First-principles data

Within HSE06 on r²SCAN geometries, an O atom (bonded to 1 In, 1 Ga and 2 Zn; 3.66 Å from the defect) at an O vacancy holding two H (charge 0; as two H on metals; the missing O was bonded to 1 In, 1 Ga and 2 Zn; nearest metals Ga at 1.9 Å, Zn at 2.1 Å, Zn at 2.1 Å, In at 2.4 Å and Zn at 3.3 Å) in amorphous 2:1:3 indium-gallium-zinc oxide (remark: such values missed their lab check; a learned potential made the glass; the sign means little, as η is near 1) is found to have a ¹⁷O NMR quadrupolar coupling parameter C_Q of -2.22 MHz.
An O atom (bonded to 2 In, 1 Ga and 1 Zn at 1.86 to 2.34 Å) in amorphous InGaZnO4 (a-InGaZnO4) (quenched structure 6, no defects) was studied in r²SCAN with semicore states (remark: such values missed their lab check; a learned potential made the glass), where its ¹⁷O NMR quadrupolar coupling parameter C_Q equals -3.55 MHz.
An O atom (bonded to 1 In and 2 Ga; 2.89 Å from the defect) at an O vacancy holding one H (charge -1; as H on metal; the missing O was bonded to 3 Ga; nearest metals Ga at 1.8 Å, Ga at 1.9 Å, Ga at 2.2 Å, Ga at 3.3 Å and Ga at 3.9 Å) in amorphous In-Ga mixed oxide with a molar In-to-Ga ratio of 1:5 was studied in HSE06 on r²SCAN geometries (remark: such values missed their lab check; a learned potential made the glass; metals trap two of the electrons, and in HSE06 such forms are almost never as stable as charge +1), where its ¹⁷O NMR quadrupolar coupling parameter C_Q equals 5.18 MHz.
Within LAK on r²SCAN geometries, an O atom (neighbours Zn at 1.93 Å (which has 3 O), In at 2.03 Å (5 O), In at 2.06 Å (5 O); 2.8 Å from the defect) at interstitial H (charge -1; as H on metal; nearest metals Zn at 1.6 Å, Zn at 1.7 Å, Ga at 3.1 Å, In at 3.3 Å and In at 3.3 Å) in amorphous 3:1:2 indium-gallium-zinc oxide (remark: such values missed their lab check; a learned potential made the glass; usually not the lowest form at this charge) is found to have a ¹⁷O NMR quadrupolar coupling parameter C_Q of 4.33 MHz and an asymmetry parameter of the nuclear quadrupole interaction of 0.62.
An O atom (bonded to 2 In and 2 Zn; 3.83 Å from the defect) at an O vacancy holding two H (charge +2; as one H on metal and a hydroxyl; the missing O was bonded to 3 In; nearest metals In at 2.1 Å, In at 2.2 Å, In at 2.9 Å, Zn at 3.5 Å and In at 3.6 Å) in amorphous In-Zn mixed oxide with a molar In-to-Zn ratio of 1:5 was studied in HSE06 on r²SCAN geometries (remark: such values missed their lab check; a learned potential made the glass; the sign means little, as η is near 1), where its ¹⁷O NMR quadrupolar coupling parameter C_Q equals -3.47 MHz.
An O atom (bonded to 3 In and 1 Zn; 2.78 Å from the defect) at an O vacancy (charge 0; the missing O was bonded to 2 In and 1 Ga; nearest metals In at 1.7 Å, In at 1.8 Å, Ga at 2.2 Å, In at 3.6 Å and Zn at 3.8 Å) in amorphous In-Ga-Zn oxide (In:Ga:Zn = 10:1:1) was studied in r2SCAN (remark: such values missed their lab check; a learned potential made the glass; it may ionize in a larger cell), where its ¹⁷O NMR quadrupolar coupling parameter C_Q equals 1.70 MHz and its asymmetry parameter of the nuclear quadrupole interaction equals 0.46.
Within HSE06 on r²SCAN geometries, an O atom (bonded to 3 In and 1 Zn; 3.97 Å from the defect) at an O vacancy holding one H (charge -1; as H on metal; the missing O was bonded to 2 In and 2 Zn; nearest metals Zn at 1.8 Å, In at 2.0 Å, In at 2.3 Å, Zn at 2.4 Å and Zn at 3.3 Å) in amorphous In-Zn mixed oxide with a molar In-to-Zn ratio of 1:3 (remark: such values missed their lab check; a learned potential made the glass; it may ionize in a larger cell; metals trap two of the electrons, and in HSE06 such forms are almost never as stable as charge +1) is found to have a ¹⁷O NMR quadrupolar coupling parameter C_Q of 1.80 MHz.
An O atom (bonded to 1 In, 1 Ga and 1 Zn; 2.78 Å from the defect) at an O vacancy holding two H (charge 0; as two H on metals; the missing O was bonded to 2 In, 1 Ga and 1 Zn; nearest metals In at 1.8 Å, Ga at 2.1 Å, Zn at 2.4 Å, In at 2.4 Å and In at 3.4 Å) in amorphous 2:3:1 indium-gallium-zinc oxide was studied in HSE06 on r²SCAN geometries (remark: such values missed their lab check; a learned potential made the glass), where its ¹⁷O NMR quadrupolar coupling parameter C_Q equals 5.83 MHz.
Within LAK on r²SCAN geometries, an O atom (bonded to 1 In and 3 Zn; 3.32 Å from the defect) at an O vacancy (charge 0; the missing O was bonded to 1 Ga and 2 Zn; nearest metals Ga at 1.5 Å, Zn at 1.6 Å, Zn at 1.7 Å, Zn at 3.2 Å and Ga at 3.3 Å) in amorphous 1:1:2 indium-gallium-zinc oxide (remark: such values missed their lab check; a learned potential made the glass) is found to have a ¹⁷O NMR quadrupolar coupling parameter C_Q of -2.99 MHz.
An O atom (bonded to 4 In; 2.54 Å from the defect) at an O vacancy holding two H (charge +2; as one H on metal and a hydroxyl; the missing O was bonded to 3 In and 1 Zn; nearest metals In at 2.0 Å, In at 2.5 Å, In at 2.6 Å, Zn at 2.6 Å and In at 3.6 Å) in amorphous 5:1:3 indium-gallium-zinc oxide was studied in r2SCAN (remark: such values missed their lab check; a learned potential made the glass), where its ¹⁷O NMR quadrupolar coupling parameter C_Q equals 3.29 MHz and its asymmetry parameter of the nuclear quadrupole interaction equals 0.59.
Within LAK on r²SCAN geometries, an O atom (bonded to 1 Ga and 3 Zn at 1.87 to 2.25 Å) in amorphous In-Ga-Zn oxide (In:Ga:Zn = 1:3:6) (defect-free, quenched sample 2) (remark: such values missed their lab check; a learned potential made the glass) is found to have a ¹⁷O NMR quadrupolar coupling parameter C_Q of 3.25 MHz.
Within r2SCAN, an O atom (bonded to 4 In at 2.13 to 2.47 Å) in amorphous 4:1:1 indium-gallium-zinc oxide (quenched structure 4, no defects) (remark: such values missed their lab check; a learned potential made the glass) is found to have a ¹⁷O NMR quadrupolar coupling parameter C_Q of 1.78 MHz and an asymmetry parameter of the nuclear quadrupole interaction of 0.46.
An O atom (bonded to 1 In and 2 Ga at 1.88 to 2.11 Å) in amorphous In-Ga-Zn oxide (In:Ga:Zn = 1:2:1) (defect-free, quenched sample 2) was studied in HSE06 on r²SCAN geometries (remark: such values missed their lab check; a learned potential made the glass), where its ¹⁷O NMR quadrupolar coupling parameter C_Q equals 4.45 MHz.
Within HSE06 on r²SCAN geometries, an O atom (bonded to 4 Zn; 3.08 Å from the defect) at interstitial H (charge +1; as a hydroxyl; nearest metals Zn at 2.3 Å, Ga at 2.4 Å, Ga at 2.7 Å, Zn at 2.8 Å and Zn at 3.2 Å) in amorphous 1:1:4 indium-gallium-zinc oxide (remark: such values missed their lab check; a learned potential made the glass; includes a lasting rearrangement of the glass) is found to have a ¹⁷O NMR quadrupolar coupling parameter C_Q of -2.69 MHz.
An O atom (bonded to 1 In, 1 Ga and 2 Zn at 1.86 to 2.19 Å) in amorphous 2:1:2 indium-gallium-zinc oxide (quenched structure 3, no defects) was studied in LAK on r²SCAN geometries (remark: such values missed their lab check; a learned potential made the glass), where its ¹⁷O NMR quadrupolar coupling parameter C_Q equals 2.58 MHz.
An O atom (bonded to 3 In and 1 Zn; 2.56 Å from the defect) at an O vacancy (charge 0; the missing O was bonded to 4 In; nearest metals In at 1.7 Å, In at 2.2 Å, In at 2.3 Å, In at 2.6 Å and Zn at 3.1 Å) in amorphous In-Zn mixed oxide with a molar In-to-Zn ratio of 1:1 was studied in r2SCAN (remark: such values missed their lab check; a learned potential made the glass; includes a lasting rearrangement of the glass), where its ¹⁷O NMR quadrupolar coupling parameter C_Q equals 2.79 MHz and its asymmetry parameter of the nuclear quadrupole interaction equals 0.72.
An O atom (bonded to 3 In; 3.56 Å from the defect) at an O vacancy (charge +2; the missing O was bonded to 3 In; nearest metals In at 2.2 Å, In at 2.6 Å, In at 2.7 Å, In at 3.4 Å and In at 3.7 Å) in amorphous In2O3 (a-In2O3) was studied in r2SCAN (remark: such values missed their lab check; a learned potential made the glass; includes a lasting rearrangement of the glass), where its ¹⁷O NMR quadrupolar coupling parameter C_Q equals 4.85 MHz and its asymmetry parameter of the nuclear quadrupole interaction equals 0.68.
An O atom (bonded to 2 In, 1 Ga and 1 Zn; 2.56 Å from the defect) at an O vacancy holding one H (charge +1; as H on metal; the missing O was bonded to 1 In, 1 Ga and 2 Zn; nearest metals Ga at 1.8 Å, Zn at 2.0 Å, In at 2.1 Å, Zn at 2.7 Å and Zn at 3.0 Å) in amorphous 5:1:6 indium-gallium-zinc oxide was studied in HSE06 on r²SCAN geometries (remark: such values missed their lab check; a learned potential made the glass), where its ¹⁷O NMR quadrupolar coupling parameter C_Q equals -2.07 MHz.
An O atom (bonded to 1 In and 3 Ga at 1.93 to 2.33 Å) in amorphous In-Ga oxide (In:Ga = 1:2) (defect-free, quenched sample 2) was studied in LAK on r²SCAN geometries (remark: such values missed their lab check; a learned potential made the glass), where its ¹⁷O NMR quadrupolar coupling parameter C_Q equals 2.43 MHz.
An O atom (bonded to 3 Ga at 1.83 to 1.94 Å) in amorphous Ga2O3 (defect-free, quenched sample 3) was studied in LAK on r²SCAN geometries (remark: such values missed their lab check; a learned potential made the glass), where its ¹⁷O NMR quadrupolar coupling parameter C_Q equals 5.98 MHz.
Within HSE06 on r²SCAN geometries, an O atom (bonded to 2 In and 1 Ga at 1.85 to 2.21 Å) in amorphous In-Ga-Zn oxide (In:Ga:Zn = 3:2:1) (defect-free, quenched sample 2) (remark: such values missed their lab check; a learned potential made the glass) is found to have a ¹⁷O NMR quadrupolar coupling parameter C_Q of 4.43 MHz.
An O atom (bonded to 1 In, 2 Ga and 1 Zn; to 1 In and 2 Ga without the defect; 3.51 Å from the defect) at interstitial H (charge -1; as a hydroxyl; nearest metals Ga at 2.4 Å, Ga at 2.5 Å, In at 2.6 Å, Ga at 2.7 Å and In at 2.9 Å) in amorphous In-Ga-Zn oxide (In:Ga:Zn = 1:4:1) was studied in HSE06 on r²SCAN geometries (remark: such values missed their lab check; a learned potential made the glass; metals trap two of the electrons, and in HSE06 such forms are almost never as stable as charge +1; includes a lasting rearrangement of the glass), where its ¹⁷O NMR quadrupolar coupling parameter C_Q equals 3.64 MHz.
An O atom (neighbours In at 2.07 Å (which has 4 O), In at 2.14 Å (6 O), In at 2.17 Å (6 O); 1.89 Å from the defect) at an O vacancy holding one H (charge +1; as H on metal; the missing O was bonded to 3 In; nearest metals In at 2.1 Å, In at 2.1 Å, In at 2.1 Å, Ga at 3.5 Å and In at 3.8 Å) in amorphous 3:1:1 indium-gallium-zinc oxide was studied in HSE06 on r²SCAN geometries (remark: such values missed their lab check; a learned potential made the glass), where its ¹⁷O NMR quadrupolar coupling parameter C_Q equals 4.82 MHz and its asymmetry parameter of the nuclear quadrupole interaction equals 0.59.
An O atom (bonded to 4 In; 3.47 Å from the defect) at an O vacancy (charge 0; the missing O was bonded to 2 In and 2 Ga; nearest metals Ga at 1.8 Å, In at 1.9 Å, Ga at 2.2 Å, In at 2.7 Å and Ga at 3.3 Å) in amorphous In-Ga mixed oxide with a molar In-to-Ga ratio of 3:1 was studied in HSE06 on r²SCAN geometries (remark: such values missed their lab check; a learned potential made the glass; it may ionize in a larger cell; the sign means little, as η is near 1), where its ¹⁷O NMR quadrupolar coupling parameter C_Q equals -1.35 MHz.